| Crystal | Space group | Functional | Second-order elastic constant C44 [GPa] | Poisson's ratio (Voigt–Reuss–Hill average) | Longitudinal acoustic velocity (polycrystalline average) [km s⁻¹] | Shear sound speed (polycrystalline) [km s⁻¹] | ΘD (elastic) [K] |
|---|---|---|---|---|---|---|---|
| C4Hf2SiTi | P3m1, trigonal | SevenNet-l3i5 (machine-learned potential) | 36.29 | 0.389 | 5.250 | 2.241 | 314.3 |